Computed values

Task: estimate the r2SCAN+rVV10 result for RhF3(11-20) (R-3c) grown on ZrO2(110) (P21/c).
Answer: work per unit area to separate the interface into two free surfaces 2.42 J/m2, shortest nearest-neighbour distance across the interface 2.01 Å and dipole-induced potential shift at the interface 2.20 eV

Task: estimate the HSE06 + SOC result for InAs0.9375Sb0.0625/In0.125Al0.875Sb on In0.125Al0.875Sb(110) (remark: a layer has next to no gap).
Answer: conduction-band edge of In0.125Al0.875Sb above that of InAs0.9375Sb0.0625 1.60 eV, valence-band edge of InAs0.9375Sb0.0625 above that of In0.125Al0.875Sb -0.123 eV, calculated energy gap of InAs0.9375Sb0.0625 0.0137 eV and calculated energy gap of In0.125Al0.875Sb 1.49 eV

Task: estimate the r2SCAN+rVV10 result for F-43m InSb(110) on P213 OsSi(110).
Answer: work per unit area to separate the interface into two free surfaces 2.00 J/m2, shortest nearest-neighbour distance across the interface 2.73 Å and dipole-induced potential shift at the interface -1.39 eV

Q: What does r2SCAN+rVV10 with HSE06 band edges give for Pd(111) (Fm-3m) deposited on B(10-11) (R-3m) (remark: this method failed a lab check: a barrier's change between two metals on one substrate)?
A: The electron Schottky barrier is 1.68 eV and the hole Schottky barrier is 0.370 eV.